First-principles data

Rb8Mo3O12(AsO4) (No. 2)
functional: hybrid DFT (HSE06)
calculated band gap Eg: 2.20 eV